Computed values

According to r²SCAN+rVV10, layered hexagonal (held flat) GaN with Be on 8.33% of the cation sites and Ge on 8.33% of the cation sites (stress-free, one quasi-random Ga40Be4Ge4N48 cell) has an effective coordination number of N of 3.3 and an average bond length of N of 1.894 Å.